Zr at the (202̄1)[12̄10] symmetric tilt grain boundary of hcp Ru, solute on the roomiest Ru site, 0.72 nm² of boundary per solute atom
functional: DFT-r2SCAN
remark: this method missed its lab check
solute segregation energy, referenced to a substitutional site in bulk Ru (negative values favour segregation): -0.99 eV